[B2GP-PLYP-D3(BJ)//ωB97X-D3(BJ)] gaseous Y(OMe)2, name: dimethoxoyttrium (remark: not checked against measurements): IP_vert = 5.53 eV, IP_ad = 5.47 eV, electron affinity at the fixed neutral geometry = 0.69 eV, adiabatic EA = 0.75 eV, first VDE of the corresponding monoanion = 0.76 eV
[optB88-vdW//rev-vdW-DF2] reaction Rh(acac)* + O* → Rh* + CH3C(O)2CHC(CH3)O* on Rh(111), acac: acetylacetonate (remark: the same calculation in rev-vdW-DF2 missed its lab check; the saddle is only one stage's, and another may be higher; DFT didn't follow the whole path): ETS − EIS, with the reactants adsorbed separately as the initial state = 1.38 eV
[r2SCAN+rVV10//rev-vdW-DF2] Ni(CH3C(O)CHC(CH2)O)(acac) adsorbed on Ni(111), acac: acetylacetonate (remark: the same calculation in rev-vdW-DF2 missed its lab check; its magnetic state may differ from rev-vdW-DF2's): formation energy ΔEf with respect to solid nickel and gaseous CH4, H2O and H2 = 9.46 eV
[r2SCAN on r2SCAN+rVV10 geometries] amorphous Si3N4 with 4.3 NH2 and 4.3 NH per nm², C atom (in C6H10; bonded to 2 H and 2 C; one of 2 alike) of reacted 3-hexyne (inserted into a surface Si-N bond), coverage 0.86 per nm² (remark: one small patch, and a learned potential made the glass; the surface is metastable, as it has a lower form; other products may be lower): atoms-in-molecules (AIM) charge on C in the ground state = 0.06 e, QTAIM charge of C in the presence of the core hole, including the hole's charge = -1.06 e, adsorbate Bader electron gain in the core-hole state (overstates charge transfer) = 0.25, full span of initial-state C 1s XPS shifts within the set of like atoms (highest − lowest) = 0.06 eV
[r2SCAN + SOC] Ca2MgPd2 (Immm) (remark: not checked against measurements): λ = 0.170, transport electron-phonon coupling constant λtr along a = 0.162, λtr (∥ b) = 0.175, transport EPC constant λtr (c axis) = 0.164, ω_log = 13.9 meV
[r2SCAN] amorphous mixed oxide of indium, gallium and zinc in the atomic proportions 3:1:1, In atom (with a share of the trapped electrons; neighbours O at 2.15, 2.21, 2.27 and 2.28 Å; nearest metal In at 2.80 Å; 1.74 Å from the defect) at an O vacancy (charge 0; the missing O was bonded to 3 In; nearest metals In at 1.7 Å, In at 2.0 Å, In at 2.6 Å, Zn at 3.3 Å and In at 3.6 Å) (remark: a learned potential made the glass): Δns in the atomic sphere relative to the same atom without the defect = 0.10
[r2SCAN ΔSCF] amorphous In-Ga-Zn oxide (In:Ga:Zn = 2:2:1), O atom (of a hydroxyl; neighbours Ga at 1.87 Å (which has 4 O), Ga at 2.05 Å (5 O); H at 0.997 Å; 1.0 Å from the defect) at interstitial H (charge +1; as a hydroxyl; nearest metals Ga at 2.2 Å, Ga at 2.5 Å, Ga at 2.7 Å, In at 2.8 Å and Ga at 3.3 Å) (remark: a learned potential made the glass; without the cell's charged background, about 0.2 eV higher per unit of positive charge): core-electron binding energy shift ΔCEBE of O 1s from the O mean in the defect-free film = 1.30 eV
[HSE06] N dangling bond (backed by two Si) with added H near the interface of SiO2 on Si3N4, 6.6 Å into the a-Si3N4 from interface 2 (remark: one site in one model; a lower structure may be missing; not checked against measurements): reaction energy of passivation with H2 as the atomic reservoir, EF at midgap of amorphous Si3N4 (negative if exothermic) = -1.71 eV
[r2SCAN] interstitial O in amorphous In-Ga-Zn-O with an In:Ga:Zn atomic ratio of 2:1:3, at a site where it rests at charge 0 as a peroxide ion, with O bonded to Zn at 1.90 Å, Zn at 2.05 Å, and O bonded to Zn at 2.08 Å, Zn at 2.12 Å, In at 2.14 Å, Fermi level at the conduction band minimum, against ½O2 (remark: a learned potential made the glass; not checked against measurements, and a related check on crystals missed; a single hole may be bound too weakly; one site in one model): formation energy at charge -1 = -0.06 eV
[rev-vdW-DF2//r2SCAN+rVV10] α-cristobalite SiO2(101) terminated by 4.9 non-geminal single silanol groups per nm², reaction O-SiH(NMe2)2* + H2O → O-SiH(NMe2)(OH)* + HNMe2 (co-reactant's ligand exchange; following O-H* + SiH(NMe2)3 → O-SiH(NMe2)2* + HNMe2; the grafted Si is bonded to one O of the surface), 1.63 nm² simulation cell (remark: r2SCAN+rVV10 missed its lab check on barriers; a higher saddle may lie on the way; other bonds change too; the by-product is still bonded): reverse barrier from the adsorbed products = 0.48 eV
[LAK on r2SCAN geometries] InGaZnO4 (amorphous, quench rate = 270 K/ps), O atom (bonded to 1 In, 1 Ga and 2 Zn; 3.55 Å from the defect) at an O vacancy holding one H (charge +1; as H on metal; the missing O was bonded to 1 In, 1 Ga and 2 Zn; nearest metals Ga at 1.9 Å, Zn at 2.4 Å, Zn at 2.5 Å, In at 2.8 Å and Ga at 3.3 Å) (remark: such values missed their lab check; a learned potential made the glass): ¹⁷O QCC (C_Q) = -1.63 MHz
[PBE0-D3(BJ)] gaseous InMe2(NEt2): permanent electric dipole moment = 0.67 D, E_HOMO = -5.63 eV, theoretical HOMO–LUMO gap = 5.06 eV, zero point energy = 548.3 kJ mol⁻¹, S°(298 K) = 487 J/(mol K), harmonic wavenumber of the strongest infrared band = 2985 cm⁻¹